Computed values

formula, space group, functional, remark, result
MoNbS2Se2, P3m1, GFN1-xTB (tight binding), without LO-TO splitting, highest zone-center phonon 356 cm⁻¹
HfGeSi2O8, C2, PBEsol, -, mean distance from the Hf site to its 4 nearest neighbours 1.928 Å